DFT results

Q: What does r2SCAN+rVV10 give for ZnAu2F8 in C2/m?
A: The mean distance from the Zn site to its 6 nearest neighbours is 2.035 Å.

Q: What does DFT-r2SCAN give for Zn2Zr3O8 in C2/m?
A: The mean distance from the Zn site to its 6 nearest neighbours is 2.288 Å.